Calculated properties

* CrB-type scandium monosilicide: r2SCAN density of states within about 0.2 eV of the Fermi energy 0.482 states/eV per atom, mean Fermi velocity ⟨vF⟩ 4.627 10⁵ m/s, Drude plasma energy ħω_p averaged over directions 4.006 eV, bulk resistivity × MFP, directional mean 15.08 10⁻¹⁶ Ω m²
* LaLiSi3 in I4mm: PBE density of states within about 0.2 eV of the Fermi energy 0.362 states/eV per atom